GGA-PBEsol gives CdV2O6 in C2/m (on the lattice of ZnV2O6) a nearest-neighbor distance averaged over all atoms of 1.753 Å and a ⟨d$_{NN}$⟩ (Cd site, 4-fold coordination) of 2.230 Å.